RPBE on rescaled r2SCAN geometries gives cleavage through a sheet of Cr on Ir sites in the (111) plane of cubic Ir [Fm-3m] (Γ_Cr = 3.91 nm⁻² (1 per 4 primitive 2D cells), cell charge q = 0, cleaved between atomic planes spaced by 2.22 Å) (remark: not checked against measurements) a relaxed work of separation (both faces together) of 4.41 J/m².
r2SCAN meta-GGA gives cleavage on the (100) plane of orthorhombic HfO2 [Pca21] (polar orthorhombic structure, axes b < c < a, cut between atomic planes 0.17 Å apart, with O outermost on both sides) (remark: not checked against measurements; may depend on the slab's thickness; not fully relaxed) a relaxed work of separation (both faces together, in the 1×1 cell) of 3.44 J/m².